HCOOH* → COOH* + H* step on rhodium(111) carrying 2.5 preadsorbed N,N'-dimethylacetamidinate (Me-amd) ligands per nm², 1.57 nm² cell, Me-amd: N,N'-dimethylacetamidinate
functional: RPBE//rev-vdW-DF2
remark: the barrier may be too high, as the path starts above the reactants' lowest state
barrier height from the adsorbed reactant to the transition state: 0.90 eV
ETS − E(separately adsorbed products): 1.08 eV

reaction Al(N(CH3)2)3* → Al(N(CH3)2)2* + N(CH3)2* on Al-terminated θ-CuAl2(001) precovered with 1.1 iPr-amd per nm², 1.83 nm² cell, iPr-amd: N,N'-diisopropylacetamidinate
functional: optB88-vdW//rev-vdW-DF2
remark: the same calculation in rev-vdW-DF2 missed its lab check on clean surfaces' barriers; the surface itself rearranges
barrier height from the adsorbed reactant to the transition state: 1.06 eV

splitting of an adsorbed H2 molecule into 2 H adatoms on O-precovered Ir(211), O coverage 9.1 nm⁻², periodic surface cell of 1.09 square nanometres
functional: RPBE//rev-vdW-DF2
remark: a pose with a barely broken bond is lower; an adsorbed state may be short-lived; the layer has a lower arrangement that the search missed; the search may have missed a lower arrangement of the layer; the saddle is mainly another motion than the bond's breaking
barrier height from the adsorbed reactant to the transition state: 0.37 eV

reaction CoCp(CO)2* → Co(cyclo[CCHCHCHCH])(CO)2* + H* on Co/Si-terminated CoSi(100) precovered with 5.1 CH3 per nm², periodic surface cell of 1.56 square nanometres
functional: rev-vdW-DF2
remark: this method missed its lab check on clean surfaces' barriers
barrier height from the adsorbed reactant to the transition state: 0.20 eV
ETS relative to the gas-phase reactant: -1.56 eV
ΔΔE_TS (covered − clean, each vs. gas phase): 0.55 eV